transition-state theory on RPBE with r2SCAN+rVV10's prefactor run on single manganese adatom at an A-type step, with its square microfacet, on Au(111) (remark: the same calculation in r2SCAN+rVV10 missed its lab check on barriers) finished: k_edge per path for hopping along the step foot (T = 25 °C) = 19000 s⁻¹, k_edge per path for hopping along the step foot (T = 100 °C) = 900000 s⁻¹, k_edge per path for hopping along the step foot (T = 250 °C) = 7.4e+07 s⁻¹, k_edge per path for hopping along the step foot (T = 400 °C) = 8.5e+08 s⁻¹
HSE06 run on As vacancy near the interface of pseudomorphic In0.5Al0.5As on In0.5Ga0.5As(001), 8.1 angstroms inside the In0.5Al0.5As from interface 2, at a site with 2 Al and 2 In bonds (remark: one site in one model; one charge is only metastable; the defect moves or rebonds away from this site; not converged with the cell's size; this method missed its lab check; includes rebonding) finished: 1D configuration coordinate offset ΔQ, charge states -1/-3 = 19.0 amu^½ Å
HISS run on O interstitial close to the Si(001)/SiO2 interface, interface 1, 0.4 Å deep in Si, 2 bonded Si neighbours when charged +2, 2 when charged -2 (remark: one site in one model; one charge is only metastable; includes a wider rearrangement of the stack; its rebonding leaves an atom further out short of a bond; the same calculation in HSE06 missed its lab check) finished: defect level (-1/-2) above E_V of silicon = 1.64 eV
rev-vdW-DF2 run on the reaction CH3C(CH)CH3* → CH3C(C)CH3* + H* on Al-terminated D023-ZrAl3(110) (remark: this method missed its lab check) finished: E_a from the adsorbed reactant = 0.86 eV
RPBE at r2SCAN's lattice run on wurtzite GaN [P6_3mc], (F_i + Si_Ga) complex, charge 0, Cs symmetry, local vibrational mode: the 3rd highest of 10 found about its light atoms (remark: further local modes may be missing; may lie within the host's longitudinal optical band) finished: ω_harm = 768 cm^-1
DD-r2SCAN run on wurtzite AlN, point defect Sb_N, total magnetic moment 0 μB for q = +6 and 1 μB for q = +5 (remark: one charge is never the lowest (negative U); an unsure charge correction) finished: mass-weighted lattice relaxation ΔQ between the +6 and +5 charge states = 2.96 amu^½ Å, largest atom displacement on changing charge state, +6/+5 = 0.22 Å
rev-vdW-DF2 run on HI on the (111) surface of rhodium precovered with 6.0 chlorine atoms per nm², lateral cell area: 1.01 nm² finished: shortest adsorbate-to-substrate I–Rh bond distance = 2.66 Å, iodine–hydrogen bond length in the adsorbate = 1.68 Å
HSE06 ΔSCF on r2SCAN+rVV10 geometries run on α-cristobalite SiO2(101) slab with single (Q3) silanols at a coverage of 4.9 nm⁻², C atom (in C2CoNO3; bonded to O and Co; one of 2 alike) of the adsorbed product of the step Co(CO)3(NO) → Co(CO)2(NO)* + CO, surface coverage 0.61 nm⁻² (remark: its lab check passed, but had no case like this; the product may have lower forms) finished: C 1s core ionization energy (relative to the vacuum level of the surface with no adsorbate, calibrated using one experimental peak) = 293.30 eV
r2SCAN-D4//rev-vdW-DF2 run on solid-phase BNH3F3, molecular crystal of Pbca symmetry, primitive cell containing 8 formula units (remark: the same calculation in rev-vdW-DF2 missed its lab check on differences between like compounds; melting and decomposition are ignored; the molecule's bonding changes as it leaves the crystal) finished: log10(p_vap/Pa) at 25 °C = -6.4, log10(p_vap/Pa) at 175 °C = 0.5, log10(p_vap/Pa) at 225 °C = 1.9, log10(p_vap/Pa) at 275 °C = 3.0, sublimation temperature at 1 Torr vapor pressure = 508 K
r2SCAN run on HfB2 [P6/mmm], point defect Bi_B, chemical-potential range limited by precipitation of the pure elements or by vacancies forming spontaneously, without other compounds as competing phases (remark: not checked against measurements; may not be converged with the cell's size) finished: solution energy of Bi under Hf-rich conditions, relative to bulk Bi = 10.16 eV, solution energy of Bi under B-rich conditions, relative to bulk Bi = 11.77 eV
ωB97M-V/C-PCM//B3LYP-D4 with no outer waters and a literature proton hydration energy run on deprotonation of [Pb(SO4)(H2O)3] in water to give [Pb(SO4)(OH)(H2O)]⁻, H2O and H⁺, ligand, in any protonation state: sulfate (remark: the same calculation in ωB97M-V/SMD missed its lab check) finished: pK_a at 25 °C = 6.1
r2SCAN on HSE06 geometries run on zircon-type HfSiO4, point defect Co_Hf, charge -3, spin 1, about C2v symmetry, nucleus: Co with 6 O at 2.15 to 2.28 Å, part of the defect and with the most spin (remark: transition-metal guests' couplings missed their lab check; the orbital term is left out, and may be large; in a test radical the isotropic part was over 25% off the all-electron value) finished: A_iso(⁵⁹Co) = -184 MHz, b(⁵⁹Co) (defined by A_∥ = a + 2b) = 13.0 MHz
LAK with a full core hole on r2SCAN geometries run on amorphous In-Ga-Zn oxide (In:Ga:Zn = 3:1:1), O atom (neighbours In at 2.11 Å (which has 5 O), In at 2.16 Å (5 O), In at 2.26 Å (5 O), In at 2.52 Å (6 O)), defect-free, quenched sample 8, 1 eV broadening, energy scale calibrated to ZnO's measured peak (remark: such values missed their lab check; a learned potential made the glass) finished: O K-edge absorption onset at a cross section of 0.25 Mb = 530.93 eV, O K-edge absorption centroid position in the 528–548 eV window = 538.06 eV, O K-edge XANES peak energy (peak 1 of 4) = 532.8 eV, absorption peak position E_peak at the O K edge (peak 2 of 4) = 535.7 eV, O K-edge XANES peak position (peak 3 of 4) = 538.3 eV, O K-edge XAS peak position (4th of 4 peaks) = 544.2 eV
r2SCAN with HSE06 band edges run on InAl3P4 [P-43m], point defect Cd_In, ordered compound, μ_i set to the pure elements (remark: not checked against measurements) finished: defect formation energy E^f for a mid-gap Fermi level = 0.83 eV, equilibrium charge state for a mid-gap Fermi level = -1 e
r2SCAN+rVV10 run on hydroxylated MgO(111), with 13.1 bridging OH per nm², band of the symmetric N-C stretch of CH3 bonded to N (3 modes per cell) at the reacting site after the step O-H* + Hf(NMe2)4 → O-Hf(NMe2)3* + HNMe2, 0.9 nm² cell (remark: such values missed their lab check in r2SCAN+rVV10; the product may have lower forms) finished: ν̃_harm of the band's lowest-wavenumber component = 954 cm^-1, position of the band's highest-lying mode in the harmonic approximation = 986 cm^-1, ω_harm for an E-field along the surface normal = 978 cm^-1, harmonic vibrational wavenumber for polarisation in the surface plane = 961 cm^-1
r2SCAN+rVV10 run on TaN/o-Hf0.5Zr0.5O2/TaN stack in short circuit ((001)-oriented Pca2_1 film, Ta-terminated (111) electrodes), 8 cation planes thick, ordered alloy, rock-salt TaN strained to fit the film, abrupt single-domain model, polarization counted from cubic fluorite, with 1/2 O added for each outermost cation at its top interface, polarized toward the top interface, at the interface that the polarization points away from (remark: not checked against measurements; an electrode reconstructed) finished: height of the first electrode layer above the film's outermost cations = 2.81 Å, buckling of the interfacial electrode plane = 0.12 Å, area-normalized Bader charge of the adjacent half-electrode = 4.99 e/nm², mean Bader charge on the outermost oxygen atoms of the film = -1.35 e, max. height of film O above the film's terminating cation layer = 1.58 Å